DFT results

With DFT-HSE06, we obtain for N7 Ru3 Ti2 Zr2 (R3m) a density of states within about 0.4 eV of the Fermi level of 0.210 states/eV per atom.
With HISS, we obtain for Co4 Ge1 Sc2 Sn1 (P4/nmm) (fixed Sc2Ir4SnGe cell) a density of states within about 0.4 eV of the Fermi level of 0.253 states/eV per atom.